Simulation summary

Q: What does r2SCAN meta-GGA give for CuNiLa2Ge2 in P-6m2 (remark: metallic, and in good metals electrons carry most of the heat)?
A: The Wiedemann–Franz electronic thermal conductivity at room temperature is 20 W/mK, the K/G is 2.18, the longitudinal sound velocity vL is 4.51 km/s, the transverse elastic wave velocity vt is 2.41 km/s, the Debye velocity is 2.69 km/s, the characteristic Debye temperature Θ is 287 K and the κ_min is 0.67 W/mK.